Q: What does AM05 give for AgCu4 [I4/m]?
A: The volume is 12 Å³ per atom.

Task: estimate the AM05 result for Ti3Cu2 [I4/mmm] (at 4 GPa).
Answer: density of states within about 0.2 eV of the Fermi level 1.016 states/eV per atom

Q: What does DFT (PBEsol) give for SrInSn4 [C2/m]?
A: The lattice constant a is 8.356 Å, the lattice constant b is 10.53 Å, the lattice constant c is 4.586 Å, the density is 6.637 g/cm³, the mean distance to the nearest neighbour is 3.101 Å and the mean distance from Sr to its 14 nearest neighbours is 3.604 Å.

Q: What does DFT (r2SCAN) give for AlSn3Cu2 [Fmm2] (-2.4% uniaxial strain parallel to [010])?
A: The volume is 19 Å³ per atom.